* Ni2Si (Pnma), 0.2 at.% excess Si: PBEsol + transition-state theory with r2SCAN vibrations (remark: the same calculation in r2SCAN missed its lab check on diffusion in compounds; a lower path may exist) local Arrhenius slope at 300 °C, as an activation energy, of the net-transport (not tracer) diffusivity of Ni in the b direction 1.16 eV, log10 of the mass-transport (non-tracer) diffusion coefficient of Ni along the b axis in cm²/s at 100 °C -19.4, log10 of the mass-transport (non-tracer) diffusion coefficient of Ni along the b axis in cm²/s at 300 °C -13.8, log10 of the mass-transport (non-tracer) diffusion coefficient of Ni along the b axis in cm²/s at 400 °C -12.3
* NiAl3 (No. 62), Al-rich by 0.2 at.%: PBEsol + transition-state theory with r2SCAN vibrations (remark: the same calculation in r2SCAN missed its lab check on diffusion in compounds; leaves out a mechanism that could be faster; a lower path may exist) local Arrhenius slope at 300 °C, as an activation energy, of the net-transport (not tracer) diffusivity of Ni in the b direction 2.28 eV, log10 of the mass-transport (non-tracer) diffusion coefficient of Ni along the b axis in cm²/s at 100 °C -33.2, log10 of the mass-transport (non-tracer) diffusion coefficient of Ni along the b axis in cm²/s at 300 °C -22.5, log10 of the mass-transport (non-tracer) diffusion coefficient of Ni along the b axis in cm²/s at 400 °C -19.5